am-Ga2O3, Ga atom (bonded to 5 O; 3.09 Å from the defect) at an O vacancy holding one H (charge -1; as H on metal; the missing O was bonded to 3 Ga; nearest metals Ga at 1.6 Å, Ga at 1.6 Å, Ga at 2.1 Å, Ga at 3.3 Å and Ga at 3.4 Å); r²SCAN (remark: such values missed their lab check; a learned potential made the glass; metals trap two of the electrons, and in HSE06 such forms are almost never as stable as charge +1; the sign means little, as η is near 1); quadrupole interaction constant C_Q of the ⁷¹Ga nucleus: -9.7 MHz; η_Q: 0.97
amorphous InGaZnO4 (cooled at 3 K/ps), Ga atom (bonded to 4 O at 1.80 to 1.90 Å), defect-free, quenched sample 7; LAK on r2SCAN geometries (remark: such values missed their lab check; a learned potential made the glass); quadrupole interaction constant C_Q of the ⁷¹Ga nucleus: 18.3 MHz
a-In–Ga–Zn–O with cation ratio In:Ga:Zn = 3:1:2, Ga atom (bonded to 4 O; 3.76 Å from the defect) at an O vacancy (charge 0; the missing O was bonded to 2 In and 1 Ga; nearest metals Ga at 1.5 Å, In at 1.8 Å, In at 2.5 Å, Ga at 3.4 Å and Zn at 3.5 Å); HSE06 on r2SCAN geometries (remark: such values missed their lab check; a learned potential made the glass); quadrupole interaction constant C_Q of the ⁷¹Ga nucleus: -9.4 MHz
amorphous In-Ga-Zn oxide (In:Ga:Zn = 1:2:1), Ga atom (bonded to 5 O at 1.85 to 2.09 Å), defect-free, quenched sample 3; r²SCAN (remark: such values missed their lab check; a learned potential made the glass); quadrupole interaction constant C_Q of the ⁷¹Ga nucleus: 16.1 MHz; η_Q: 0.32
a-In–Ga–Zn–O with cation ratio In:Ga:Zn = 2:2:1, Ga atom (with a share of the trapped electrons; neighbours O at 1.89, 1.90 and 1.90 Å; nearest metal In at 2.59 Å; 2.83 Å from the defect) at interstitial H (charge -1; as a hydroxyl; nearest metals Zn at 2.3 Å, Zn at 2.4 Å, Ga at 2.7 Å, Zn at 2.7 Å and Ga at 2.7 Å); LAK on r2SCAN geometries (remark: such values missed their lab check; a learned potential made the glass; the structure isn't a minimum in HSE06; metals trap two of the electrons, and in HSE06 such forms are almost never as stable as charge +1); quadrupole interaction constant C_Q of the ⁷¹Ga nucleus: -16.7 MHz; η_Q: 0.31
a-InGaO (In:Ga = 1:1), Ga atom (bonded to 5 O; 3.51 Å from the defect) at an O vacancy holding one H (charge -1; as H on metal; the missing O was bonded to 1 In and 2 Ga; nearest metals In at 1.5 Å, Ga at 1.7 Å, Ga at 2.7 Å, Ga at 3.5 Å and In at 3.7 Å); LAK on r2SCAN geometries (remark: such values missed their lab check; a learned potential made the glass; metals trap two of the electrons, and in HSE06 such forms are almost never as stable as charge +1; the sign means little, as η is near 1); quadrupole interaction constant C_Q of the ⁷¹Ga nucleus: -13.2 MHz
a-In–Ga–Zn–O with cation ratio In:Ga:Zn = 1:1:2, Ga atom (neighbours O at 1.80, 1.84 and 1.86 Å; H at 1.60 Å; nearest metal In at 2.83 Å; 1.6 Å from the defect) at an O vacancy holding one H (charge +1; as H on metal; the missing O was bonded to 2 Ga and 1 Zn; nearest metals Ga at 1.7 Å, Ga at 1.9 Å, Zn at 2.0 Å, In at 3.2 Å and Zn at 3.4 Å); HSE06 on r2SCAN geometries (remark: such values missed their lab check; a learned potential made the glass); quadrupole interaction constant C_Q of the ⁷¹Ga nucleus: 14.5 MHz; η_Q: 0.38